First-principles data

HSE06 hybrid DFT predicts that Cs12SiTe3F10 in Im-3m has a calculated bandgap of 3.2 eV.
r2SCAN meta-GGA predicts that a (112̄) slab of Ti₃Al₇ intermetallic in C2/m, #12 has a work function of 4.4 eV.
r2SCAN meta-GGA predicts that a (001) slab of Ti₃AgAu₂Al₃ intermetallic in Cmcm, #63 has a work function of 4.6 eV.
r2SCAN meta-GGA predicts that a (100) slab of Sc₂Os intermetallic in I4/mcm, #140 has a surface energy per unit area of 1.5 J m-2.